Calculated properties

According to r2SCAN, AuPd3Fe2 (space group P4/mmm) has a net magnetic moment of 1.22 μB per atom.

At the r2SCAN level, a neutral vacant silicon site (Va_{Si}) (site 2 of 2) in Si2GeN4 (space group P21/m) (supercell of 28 atoms) (remark: doubtful) shows a largest spin moment on one atom of 0.667 μB.

According to PBEsol, Ru2B3C (space group Fmm2) has a density of 7.885 g/cm³, a mean distance to the nearest neighbour of 1.856 Å, a lattice constant a of 5.633 Å, a lattice constant b of 9.154 Å, a lattice constant c of 8.057 Å and a mean distance from B to its 3 nearest neighbours of 1.815 Å.

At the vdW-DF-cx level, selenium-site sulfur (S_{Se}) (site 1 of 3) in Ag3PSe4 (space group Pmn21) (1 out of 16) (remark: doubtful: it includes the strain energy of another functional's geometry) shows a substitution energy of -0.43 eV.

At the r2SCAN level, a neutral nitrogen interstitial (N_{i}) in Au6Si (space group P4/mmm) (supercell of 28 atoms) shows a largest shift of a host atom of 0.532 Å.

At the optB86b-vdW level, lanthanum-site zirconium (Zr_{La}) in InLa2Ge2 (space group P4/mbm) (doped with 25% zirconium) shows a density of states within about 0.4 eV of the Fermi level of 0.452 states/eV per atom.

At the r2SCAN+SOC level, the (010) surface of ZnWO4 (space group P21/c) (4.7 Å film) shows an electron affinity of 4.24 eV.

According to PBEsol, a neutral vacant gold site (Va_{Au}) (4-fold site) in AlAu4P10 (space group R3m) (30-atom supercell, referenced to the pure elements) has a formation energy of 1.36 eV.

According to SOGGA, Ga6N2PAs3 (space group P1) has a density of states within about 0.4 eV of the Fermi level of 0.074 states/eV per atom.

According to LDA, a neutral hydrogen interstitial (H_{i}) in ordered AlP0.875As0.125 (space group Pm) (supercell of 32 atoms) has a theoretical widest gap near the Fermi level of 0.955 eV and a theoretical gap between filled and empty levels of 0.000 eV.

According to rMS-RPBEl, ordered Cu4Sn0.5Ge0.5 (space group P422) (remark: doubtful: it includes the strain energy of another functional's geometry) has an energy of mixing from Cu4Ge and Cu4Sn in the P4/nbm structure of 19.32 meV/atom.

According to HSE06, the (001) facet of low cristobalite (silicon dioxide) (7.0 Å thick film) has a theoretical band gap of 5.39 eV. Measurements on bulk SiO2 (phase not stated) find a band gap of 9.0 eV (indirect).

According to HSE06, the (100) surface of TiPt7 (space group I4/mmm) (7.8 Å film) (remark: doubtful: it includes the strain energy of another functional's geometry) has a surface energy of 2.21 J/m².

According to HISS, a neutral C interstitial in AuAl (space group P4/nmm) (32-atom cell) has a density of states within about 0.4 eV of the Fermi level of 0.181 states/eV per atom.

According to HSE12, Al4Ni2TaTi (space group Pmm2) has a theoretical band gap of 0.00 eV.

According to LDA, cobalt-site nickel (Ni_{Co}) (site 5 of 7) in CuCo (space group P3m1) (doped with 14.3% nickel) has a density of states within about 0.4 eV of the Fermi level of 0.877 states/eV per atom, a spin polarisation near the Fermi level of -47.49 %, a net spin moment of the cell of 9.322 μB and a largest spin moment on one atom of 1.512 μB.

According to HSE06, Mo3Ti2Si4 (space group P21/c) has a theoretical band gap of 0.00 eV.

According to PBEsol, a neutral vacant zirconium site (Va_{Zr}) (3-fold site) in GaZr4C3 (space group P63/mmc) (48-atom supercell, referenced to the pure elements) has a formation energy of 5.75 eV.

At the r2SCAN+D3(BJ) level, a sheet of BiSbTe3 (space group R3m) (1 layer) (remark: doubtful) shows an ionization potential of 5.25 eV.

According to HSEsol, an ordered Ta0.75Nb0.25P(100) slab (space group Imm2) (4.9 Å thick film) has a work function of 4.47 eV.

According to HSE06, the (001) surface of TiV (space group P4/nmm) (12.9 Å film) has a work function of 3.36 eV.

According to HSE06, aluminum-site germanium (Ge_{Al}) in Al2Ni3Sr (space group P6/mmm) (1 out of 12) has a substitution energy of -0.08 eV.

At the r2SCAN level, a MoNb4(110) slab (space group I4/m) (15.4 Å thick film) shows a surface energy of 2.50 J/m².

According to r2SCAN, the (0001) surface of La2Pd6Al (space group R-3m) (5.8 Å film) has a surface energy of 0.99 J/m².